MgB4 (Pnma) by DFT-r2SCAN => crystal density 2.53 g cm⁻³, energy relative to the most stable decomposition products -5 meV/atom, cohesive energy 5.45 eV atom⁻¹; vs experiment: density = 2.495 g/cm³ (pycnometry)
stannite CuZn2GaSe4 (I-42m, no. 121) by r2SCAN+rVV10 => crystal density 5.48 g cm⁻³, energy relative to the most stable decomposition products 4 meV/atom, cohesive energy 3.36 eV atom⁻¹
Y2ScN3 (P-3m1, no. 164) by DFT-r2SCAN => crystal density 5.40 g cm⁻³, energy relative to the most stable decomposition products 52 meV/atom, cohesive energy 6.42 eV atom⁻¹
YTiGe (I4/mmm, no. 139) by DFT (LDA) => crystal density 5.90 g cm⁻³, energy relative to the most stable decomposition products 33 meV/atom, DOS at E_F 1.76 per eV per atom
MgTi4B4N3 (P-3m1) by DFT-r2SCAN => crystal density 4.56 g cm⁻³, energy relative to the most stable decomposition products 86 meV/atom, cohesive energy 6.28 eV atom⁻¹, DOS at E_F 0.30 per eV per atom
ordered AsTe0.5S0.5 (Imm2, no. 44) by r2SCAN+rVV10 => crystal density 4.75 g cm⁻³, energy relative to the most stable decomposition products 96 meV/atom, cohesive energy 2.91 eV atom⁻¹, DOS at E_F 0.01 per eV per atom
monoclinic ZnWO4 by DFT-r2SCAN => crystal density 7.91 g cm⁻³, cohesive energy 5.61 eV atom⁻¹; vs experiment: density = 7.872 g/cm³ (sanmartinite, X-ray density)
FeC2 (P-6m2, no. 187) by DFT-r2SCAN => crystal density 5.83 g cm⁻³, energy relative to the most stable decomposition products 744 meV/atom, cohesive energy 5.89 eV atom⁻¹, DOS at E_F 0.07 per eV per atom
ZnGa2GeAs4 (I-42m, no. 121) by r2SCAN+rVV10 => crystal density 5.35 g cm⁻³, energy relative to the most stable decomposition products 2 meV/atom, cohesive energy 3.33 eV atom⁻¹
NF3·HF (Cm, no. 8), no spin by r2SCAN+rVV10 => crystal density 2.06 g cm⁻³, cohesive energy 2.67 eV atom⁻¹
SmHgW2O8 (P-1, no. 2) by r2SCAN+rVV10 => crystal density 7.80 g cm⁻³, energy relative to the most stable decomposition products 42 meV/atom
Cu2CdP8 (P21/c) by r2SCAN+rVV10 => crystal density 4.12 g cm⁻³, energy relative to the most stable decomposition products 23 meV/atom, cohesive energy 3.59 eV atom⁻¹
Zr4MoN2 (I4/mmm, no. 139) by DFT-r2SCAN => crystal density 7.38 g cm⁻³, energy relative to the most stable decomposition products 66 meV/atom, cohesive energy 6.54 eV atom⁻¹, DOS at E_F 0.60 per eV per atom
InCr2Te4 (Fd-3m) by DFT-r2SCAN => crystal density 5.89 g cm⁻³, energy relative to the most stable decomposition products 15 meV/atom, cohesive energy 3.09 eV atom⁻¹, DOS at E_F 0.33 per eV per atom
ordered Hf1.5Ti0.5B2N (P-6m2, no. 187) by DFT-PBEsol => crystal density 10.87 g cm⁻³, energy relative to the most stable decomposition products 43 meV/atom, DOS at E_F 0.22 per eV per atom
HgGeS (Cmc2_1, no. 36) by r2SCAN+rVV10 => crystal density 6.79 g cm⁻³, energy relative to the most stable decomposition products 76 meV/atom, cohesive energy 2.73 eV atom⁻¹
MgSc5O8 (R-3m, no. 166) by DFT-r2SCAN => crystal density 3.70 g cm⁻³, energy relative to the most stable decomposition products 111 meV/atom, cohesive energy 6.73 eV atom⁻¹, DOS at E_F 0.34 per eV per atom
HgGa2Si4Se2 (P6_3/mmc, no. 194) by r2SCAN+rVV10 => crystal density 4.76 g cm⁻³, energy relative to the most stable decomposition products 32 meV/atom, cohesive energy 3.77 eV atom⁻¹
CoAsO4 (Cmmm) by DFT-r2SCAN => crystal density 6.17 g cm⁻³, cohesive energy 4.42 eV atom⁻¹
K6O (I4/mmm) by DFT-r2SCAN => crystal density 1.10 g cm⁻³, energy relative to the most stable decomposition products 24 meV/atom, cohesive energy 1.62 eV atom⁻¹, DOS at E_F 0.53 per eV per atom
Ti2AlN (P6_3/mmc, no. 194) by DFT-r2SCAN => crystal density 4.35 g cm⁻³, energy relative to the most stable decomposition products -41 meV/atom, cohesive energy 5.72 eV atom⁻¹, DOS at E_F 0.46 per eV per atom; vs experiment: density = 4.31 g/cm³ (hexagonal H phase, 298 K, calculated from lattice parameters)
CaB2O4(I) by DFT-r2SCAN => crystal density 2.72 g cm⁻³, cohesive energy 6.58 eV atom⁻¹; vs experiment: density = 2.7 g/cm³ (orthorhombic)
K3Sn(B12Br12)Br3 (R3) by DFT-r2SCAN => crystal density 3.01 g cm⁻³, energy relative to the most stable decomposition products 17 meV/atom, cohesive energy 4.06 eV atom⁻¹
Al2Ti3Si2O13 (P312) by DFT-r2SCAN => crystal density 3.53 g cm⁻³, energy relative to the most stable decomposition products 72 meV/atom, cohesive energy 6.54 eV atom⁻¹
Ge3TeSe2 (C2/m, no. 12) by r2SCAN+rVV10 => crystal density 5.46 g cm⁻³, energy relative to the most stable decomposition products 9 meV/atom, cohesive energy 3.52 eV atom⁻¹, DOS at E_F 0.03 per eV per atom
Li4Ag2Te3 (P-3m1, no. 164) by r2SCAN+D4 => crystal density 4.96 g cm⁻³, energy relative to the most stable decomposition products 15 meV/atom
Si8BC8P (P3m1, no. 156) by r2SCAN+rVV10 => crystal density 3.19 g cm⁻³, energy relative to the most stable decomposition products 35 meV/atom, cohesive energy 6.42 eV atom⁻¹, DOS at E_F 0.01 per eV per atom
La4Be5B11O27F (P1, no. 1) by DFT-r2SCAN => crystal density 4.74 g cm⁻³, energy relative to the most stable decomposition products -4 meV/atom, cohesive energy 6.79 eV atom⁻¹
HfSbTe (Immm, no. 71) by DFT-r2SCAN => crystal density 9.31 g cm⁻³, energy relative to the most stable decomposition products -2 meV/atom, cohesive energy 4.46 eV atom⁻¹, DOS at E_F 0.16 per eV per atom
BeSi2CN2 (I-4m2, no. 119) by r2SCAN+rVV10 => crystal density 3.26 g cm⁻³, energy relative to the most stable decomposition products 50 meV/atom, cohesive energy 6.17 eV atom⁻¹
SiAs4S8 (I-4, no. 82) by r2SCAN+rVV10 => crystal density 2.86 g cm⁻³, energy relative to the most stable decomposition products 38 meV/atom, cohesive energy 3.47 eV atom⁻¹
HfSnGeS4 (Pnma, no. 62) by r2SCAN+rVV10 => crystal density 5.26 g cm⁻³, energy relative to the most stable decomposition products 31 meV/atom, cohesive energy 4.77 eV atom⁻¹